First-principles data

compound & case & theory & remark & segregation energy referenced to the identical defect in bulk RuAl (negative values favor segregation) [eV] \\
\hline
boundary diffusion of the substitutional-S/Ru-site-vacancy pair along the Σ3 (111) symmetric tilt boundary with [1-10] tilt axis in CsCl-type RuAl & - & DFT (PBEsol) & not checked against measurements; the defect's lowest form includes an antisite, and might come apart & -1.38 \\
diffusion of the interstitial H along the coincidence interface of RuAl(110) with Ti-terminated TiN(111) & commensurate 13:21 interface supercell, rotated 11.3°, TiN strained 1.7%/-1.2% & RPBE & the same calculation in r2SCAN missed its lab check; an idealized interface & -0.61 \\